Simulation summary

NbN (10-10) (P-6m2) on top of ThN (100) (Fm-3m) by r²SCAN+rVV10 → work of interfacial separation 2.61 J m-2, d_min (film–substrate) 2.43 Å, ΔΦ (NbN relative to ThN) 3.32 eV
InAs (110) (F-43m) on top of BaCeO3 (001) (Pnma) by r²SCAN+rVV10 → work of interfacial separation 1.21 J m-2, d_min (film–substrate) 2.13 Å, dipole-induced potential shift at the interface 1.50 eV